First-principles data

a-InGaZnO4 (cooling rate 270 K/ps), In atom (neighbours O at 2.05, 2.06, 2.08 and 2.08 Å; nearest metal Zn at 3.00 Å; 2.4 Å from the defect) at an O vacancy (charge +2; the missing O was bonded to 1 In and 2 Zn; nearest metals Zn at 1.9 Å, Zn at 2.3 Å, In at 2.4 Å, Zn at 3.3 Å and In at 3.3 Å) by HSE06 on r2SCAN geometries (remark: such values missed their lab check, which had only other elements; a learned potential made the glass) => quadrupole coupling C_Q of ¹¹⁵In 535 MHz, field-gradient asymmetry η 0.47
the gas-phase dissociative ionization e⁻ + GaH2(NMe2) → GaH2⁺ + NMe2 + 2 e⁻ by r2SCAN-D4//ωB97X-D3(BJ) (remark: not checked against measurements) => thermochemical threshold energy at 0 K 10.38 eV
zinc-blende AlP (F-43m), Mo on Al's site by DD-RSH-CAM => highest stable charge 1 e, lowest stable charge -1 e
abstraction RuOF4(g) + SiCl3(g) → RuOF3(g) + SiCl3F(g) by ωB97X-D3(BJ) => reaction entropy at 298 K and 1 bar 24.5 J/(mol K), zero-point contribution to the reaction enthalpy -1.8 kJ/mol
clean Ge(001)-2×1, strained by −1.5% in its plane, reaction Ge2H6(g) → GeH3* + GeH3* (dissociative adsorption; the two halves go to facing atoms of two dimer rows) at whichever two nearby dimer atoms give the lowest path (bare Ge and bare Ge), 2.48 nm² cell by HSE06-D3(BJ)//r2SCAN+rVV10 (remark: r2SCAN+rVV10 missed its lab check on barriers; a lower path may exist) => activation barrier (from the adsorbed state) 0.53 eV, transition-state energy (relative to the separated reactants) -0.21 eV, reverse barrier 1.45 eV, overall barrier (largest rise from any state to a later one) 0.53 eV
substitutional zinc impurity on a host site 2.3 Å below the stepped (321) face of molybdenum by rev-vdW-DF2 (remark: this method missed its lab check on pure metals) => substitution energy (Zn taken from solid Zn, Mo returned to solid Mo) 0.67 eV, segregation energy (from the like site 4.0 Å deep, negative if this site is favored) 0.12 eV
gas-phase reaction MoO2Cl2 + C6H5OH → MoO(OC6H5)(OH)Cl2, second reactant: a molecular model of a phenolic hydroxyl; surface modeled: an oxidised carbon mask, or a resist by ωB97X-D3(BJ) => Hirshfeld charge on the Mo in the first reactant 0.89 e, H-O distance (reacting bond in the second reactant) 0.96 Å, H-O Mayer bond order (reacting bond in the second reactant) 0.96
reaction H2O + Si(OH)(CH2SiH3)3 → SiH3(CH3) + Si(OH)2(CH2SiH3)2 in aqueous solution, purely implicit solvation in pure water, undissociated molecules at 1 M by ωB97M-V/C-PCM//B3LYP-D4 (remark: checked against only a few measurements) => Gibbs energy of reaction at 25 °C -104.8 kJ/mol
amorphous In-Zn oxide (In:Zn = 1:3), Zn atom (bonded to 5 O; 3.01 Å from the defect) at interstitial H (charge -1; as H on metal; nearest metals Zn at 1.7 Å, Zn at 1.8 Å, Zn at 2.5 Å, Zn at 2.6 Å and Zn at 3.0 Å) by LAK on r2SCAN geometries (remark: such values missed their lab check; a learned potential made the glass; usually not the lowest form at this charge; includes a lasting rearrangement of the glass) => quadrupole coupling C_Q of ⁶⁷Zn 21.8 MHz
organosilicate glass (SiCOH) with two methyl groups to three Si (modelled as Si27C18O45H54), reaction Si-O + CH3OH → Si-OCH3 + H-O of one molecule with one Si-O bond, at one 1.63 Å bond picked for a low transition state, with the attacked Si bonded to 4 O, and the leaving O to 2 Si at an angle of 134° to the bond, before the molecule comes by r2SCAN+rVV10 (remark: the glass is a bond-switching model) => Bader charge of the attacked Si 3.26 e, Bader charge of the leaving O -1.64 e
substrate-free ultrathin HfO2 film (polar orthorhombic Pmn21 parent phase, (010) orientation, 8 cation layers), indexing cell: 3.4 × 5.1 × 3.8 Å, adsorbates: none by r2SCAN+rVV10 (remark: not checked against measurements; it may have no barrier to the lower form; only metastable) => surface stress along the cell's 5.09 Å edge (positive if tensile) 1.24 N/m, surface stress perpendicular to the cell's 5.09 Å edge (positive if tensile) 1.79 N/m, magnitude of the shear surface stress along the cell's 5.09 Å edge 2.53 N/m
rock-salt MgO with 1 Ba for Mg in 16 formula units, stress-free, space group Im-3m by DFT-PBEsol (remark: not checked against measurements) => lowest zone-center optical phonon (32-atom cell, no LO-TO splitting) 101 cm-1, highest zone-center optical phonon (32-atom cell, no LO-TO splitting) 691 cm-1
the third intermediate in the aqueous cleavage of the Si-O bond of Si(OH)2-O in the ring Si(OH)2O(SiH2O) (a cluster model of strained SiO2) by OH⁻, 3 further explicit waters, etchant at 1 mol/L, associative path; at this point: adduct by ωB97M-V/SMD//B3LYP-D4 => Si-O Wiberg bond order (bond to the leaving group) 0.44, intrinsic atomic orbital charge on the central Si 1.85 e, intrinsic atomic orbital charge on the leaving O -1.09 e
single Ta atom on freestanding pristine monolayer 1H-MoS2, at the highest point of the minimum-energy path through the sheet by r2SCAN+rVV10 => distance from the sheet's mid-plane 0.09 Å, Bader charge of Ta 1.53 e, Hirshfeld moment of Ta 0.05 μB, net spin moment 1 μB, shortest Ta-S distance 2.31 Å, shortest Ta-Mo distance 2.46 Å
the reaction MoO(NH)(OH)Cl* → MoO(OH)Cl* + NH* on Mo/N-terminated β-Mo2N(001) by RPBE//rev-vdW-DF2 => activation barrier from the adsorbed reactant 1.47 eV
amorphous 3:1:1 indium-gallium-zinc oxide, In atom (neighbours O at 2.04, 2.22, 2.23, 2.32 and 2.43 Å; H at 1.80 Å; nearest metal Ga at 2.93 Å; 1.8 Å from the defect) at an O vacancy holding one H (charge +1; as H on metal; the missing O was bonded to 2 In and 1 Zn; nearest metals In at 1.8 Å, Zn at 1.9 Å, In at 2.1 Å, In at 3.3 Å and Zn at 3.4 Å) by DFT-r2SCAN (remark: not checked against measurements; a learned potential made the glass; includes a lasting rearrangement of the glass; without the cell's charged background, about 0.2 eV higher per unit of positive charge; with the core hole its sign may differ) => initial-state In 1s binding-energy shift (relative to its element's mean in the defect-free film) 0.39 eV, initial-state In 1s binding-energy shift (relative to the same atom without the defect) 0.45 eV
(100) facet of LiF, reaction Li(OCH3)* → Li vacancy + Li(OCH3)(g) at a top Li atom (originally bonded to 5 F), 1.18 nm² slab cell by r2SCAN+rVV10 (remark: not checked against measurements) => desorption energy of the etch product 3.89 eV
CH3CH2CH* → CH3CH2C* + H* on the N-terminated ε-TaN(10-11) surface by r2SCAN+rVV10//rev-vdW-DF2 (remark: the same calculation in rev-vdW-DF2 missed its lab check) => activation barrier from the adsorbed reactant 0.37 eV
amorphous ZrO2 between TiN(001) electrodes with 5.2 more O per nm², Ti atom (bonded to 2 O at 1.92 to 2.00 Å and 4 N at 2.10 to 2.29 Å; 0.6 Å outside the electrode's outer plane) in a stack by DFT-r2SCAN (remark: one small model of the interface) => Bader charge of Ti (ground state) 2.11 e
β-ZrF4(100) decorated with a single ZrF4 unit, reaction Zr(acac)* + F* + Sn(acac)2(g) → Zr(acac)2* + SnF(acac)(g) at the added Zr atom (originally bonded to 6 F), 1.54 nm² slab cell by HSE06-D3(BJ)//r2SCAN+rVV10 (remark: not checked against measurements) => reaction energy of the ligand's uptake -0.84 eV
SiC (P63mc), slip by 1/3[2-1-10] on (0001), 4H polytype, in the shuffle set, with 2×10²⁰ free electrons per cm³ by DFT-r2SCAN (remark: not checked against measurements) => unstable stacking fault energy (also relaxed sideways) 3918 mJ/m², fraction of the slip at the energy's maximum (also relaxed sideways) 0.5
an isolated pair of neutral Li and F atoms, lowest electronic state found, head-on collision, by centre-of-mass energy by scalar-relativistic Hartree-Fock (remark: not checked against measurements) => distance of closest approach (at 1000 eV) 0.1644 Å, distance of closest approach (at 3000 eV) 0.0811 Å
polar orthorhombic (Pca21) Hf0.5Zr0.5O2 with Ca on 3.12% of the cation sites and compensating vacancies on 1.56% of the O sites, (001) film at +3% biaxial strain, one quasi-random Zr16Hf15CaO63 cell, lowest unconstrained path found for polarization reversal in 32 formula units by HSE06 on r2SCAN+rVV10 geometries => calculated band gap (at the transition state) 5.10 eV
LuCoGa5 (P4/mmm, #123), at the r2SCAN equilibrium geometry by LAK + Boltzmann transport with a constant mean free path (remark: the same calculation in r2SCAN missed its lab check; the mean Hall coefficient's sign depends on the scattering that is assumed) => apparent carrier density from the size of the mean Hall coefficient at 295 K 6.30 ×10²² cm⁻³, Hall mobility at 295 K per nm of mean free path 0.577 cm²/(V s)
host Ga-O bond close to the interface of an amorphous HfO2 film on amorphous InGa3Zn2O8, 1.6 Å into the amorphous InGa3Zn2O8 from interface 2, total charge 0, reaction: among the atoms of Ga-O + H2, a step that breaks Ga-O, In-O, In-O, Hf-O, Hf-H and H-H and forms In-H, O-Hf and O-H by DFT-r2SCAN (remark: one path at one site in one model; a more direct path may be much lower; the reactants have a lower arrangement; the products have a lower arrangement; only H's modes are counted; not checked against measurements) => zero-point correction to the forward barrier (with hydrogen) -0.057 eV, zero-point correction to the forward barrier (with deuterium) -0.040 eV, zero-point correction to the reverse barrier (with hydrogen) -0.078 eV, zero-point correction to the reverse barrier (with deuterium) -0.055 eV, zero-point correction to the reaction energy (with hydrogen) 0.021 eV, zero-point correction to the reaction energy (with deuterium) 0.015 eV
α-cristobalite SiO2(101) with 4.9 single Si-OH groups per nm², reaction O-Hf(NEtMe)3* + N2H4 → O-Hf(NEtMe)2(NHNH2)* + HNEtMe (co-reactant's ligand exchange; following O-H* + Hf(NEtMe)4 → O-Hf(NEtMe)3* + HNEtMe; the grafted Hf is bonded to one O and one OH of the surface), in-plane supercell area 1.63 nm² by r2SCAN+rVV10 (remark: not checked against measurements; other bonds change too) => reaction energy (from the separated reactants to the separated products) -1.33 eV, reaction energy (from the separated reactants to the adsorbed products, before desorption) -1.24 eV
an interstitial O2 molecule in amorphous Ga-Zn oxide (Ga:Zn = 2:1), at a site beside a void where it rests at charge 0 as a triplet O2 molecule, with O bonded to no metal, and O bonded to no metal by DD-PBE0 (remark: a learned potential made the glass; not checked against measurements, and a related check on crystals missed; one site in one model) => transition level below conduction band (0/-2) 1.17 eV, transition level below conduction band (0/-1) 1.39 eV, transition level below conduction band (-1/-2) 0.96 eV
Al3Ni (Pnma, #62), complex of one Ni atom on an Al site and one Al vacancy by RPBE (remark: the same calculation in r2SCAN missed its lab check on diffusion in compounds; its lowest form is Ni vacancy plus 2 × Ni on Al's site; a lower path may exist) => migration barrier (along a) 0.97 eV, activation energy of diffusion, formation plus migration (along a, stoichiometric crystal at 300 °C) 3.09 eV, migration barrier counted from the lowest metastable state on its path (along a) 0.82 eV, migration barrier (along b) 1.02 eV, activation energy of diffusion, formation plus migration (along b, stoichiometric crystal at 300 °C) 3.14 eV, migration barrier counted from the lowest metastable state on its path (along b) 0.90 eV
reaction 6 RuSi(s) + Ru3(CO)12(g) → 6 SiO2(s) + 9 Ru(s) + 12 C(s) by r2SCAN+rVV10//rev-vdW-DF2 (remark: this method missed its lab check, putting depositions too far uphill) => electronic reaction energy -29.82 eV, reaction free energy with each gas at 1 bar (200 °C) -26.29 eV, reaction free energy with each gas at 1 bar (300 °C) -25.62 eV, reaction free energy with each gas at 1 bar (400 °C) -24.93 eV
a proton bound to O at the 180° domain wall on (100) in polar orthorhombic (Pca21) HfO2, with the tetragonal pattern reversed and the polar layers in register, charge +1, defect at (0.25, 0.75, 0.25) of the non-polar parent's cell, 3-fold O site, one defect per 51 Å² of wall, wall moving with oxygen crossing the cation plane by HSE06 on r2SCAN+rVV10 geometries (remark: not checked against measurements; uncorrected for its images' field, which can attract the wall) => barrier for the wall to step through the defect (easier direction) 0.006 eV, barrier for the wall to step through the defect (harder direction) 0.234 eV, highest overall climb for the wall to pass the defect (easier direction) 0.484 eV, highest overall climb for the wall to pass the defect (harder direction) 0.489 eV
bare Cu(111), hexanethiol adsorbed, 0.88 nm² cell, gas at 10 Pa by transition-state theory on optB88-vdW//r2SCAN+rVV10 (remark: not checked against measurements; crowded by its periodic images) => log10 of the equilibrium fractional coverage by the intact molecule, ignoring reactions (250 °C) -2.6
CrB-type HfAl by RPBE (remark: not checked against measurements) => Fermi surface area summed over both spins 23.9 Å⁻², mean Fermi velocity 5.50 ×10⁵ m/s, density of states at the Fermi level 0.569 states/(eV atom)